With RPBE at r²SCAN's lattice, we obtain for the Ti-N pair (TiZr–NO) in monoclinic zirconia (charge state +2, 3-fold coordinated O site, C1 symmetry) a bond length N-O (at the defect) of 1.375 Å.